Computed values

crystal & symmetry & system & functional & V/N [Å3/atom] \\
\hline
AsGa2P & Cm & (010) in-plane biaxial strain of +2% & DFT-PBEsol & 22.0 \\